First-principles data

Ru3CuAl4 in Pmmm, lead-on-aluminum substitution (next to 6 Al and 8 Ru), 1 out of 16
functional: PBEsol
energy of substitution: 3.1 eV

HfCrSi in Pnma, Ta substituting for Hf, 1 in 8
functional: LDA
average DOS within approximately ±0.4 eV of the Fermi level: 0.773 states/eV per atom

(100) germanium monotelluride surface in P4/m, thickness t = 11.1 Å
functional: r²SCAN
calculated minimum direct band gap: 0.937 eV

MnNi3Ga, (110) thin film, roughly 8 angstroms thick, using the ordered phase's crystallographic axes, outermost nickel atoms replaced by palladium
functional: PBEsol
average DOS within approximately ±0.2 eV of the Fermi level: 0.807 states/eV per atom
spin polarisation near the Fermi level: -6.87 %
maximum local spin moment: 3.495 Bohr magnetons

NbAsSe in Immm
functional: PBEsol+DMFT
largest lasting magnetic moment of any d shell in the paramagnetic regime: 0.140 Bohr magnetons
instantaneous d-shell moment (maximum over sites): 1.690 Bohr magnetons
QP mass enhancement: 1.089

BaPdAgSb2 in P4/nmm
functional: r²SCAN
average DOS within approximately ±0.4 eV of the Fermi level: 0.366 states/eV per atom

Ti2Zn5Sn in Pbam, silver-on-zinc substitution (site 3 of 3), 1 out of 20
functional: LDA
average DOS within approximately ±0.4 eV of the Fermi level: 0.467 states/eV per atom

CsKLiSb in P2_1/m
functional: PBEsol+D3
remark: doubtful: it includes the strain energy of another functional's geometry
E_f: -0.6 eV/atom

Ti2V2CN3 in R-3m
functional: PBEsol
bulk modulus B_0: 312 GPa

(010) SrCu2In5 surface in C2/m, thickness t = 7.8 Å
functional: HSE12
workfunction: 4.0 eV

(101) tetragonal silver tantalate surface, thickness t = 4.8 Å
functional: r²SCAN
surface energy: 0.7 J/m²

(001) KTlCl4 surface in I4_1/a, thickness t = 3.8 Å
functional: mBEEF
valence band maximum below the vacuum level: 8.4 eV

V3Rh7 in C2/m
functional: SevenNet-l3i5 (machine-learned potential)
remark: doubtful: it relaxed to a cell whose proportions differ from the given one's by over 8%
bulk modulus B_0: 225 GPa

(110) V2MoCr surface in P4/mmm, thickness t = 6.3 Å
functional: r2SCAN+rVV10
average DOS within approximately ±0.2 eV of the Fermi level: 1.182 states/eV per atom

(010) HfZr4CN4 surface in Imm2, thickness t = 9.1 Å
functional: HSE06
workfunction: 2.1 eV

(100) In2GaTe2Se surface in I4mm, thickness t = 6.3 Å
functional: PBEsol
surface energy: 0.4 J/m²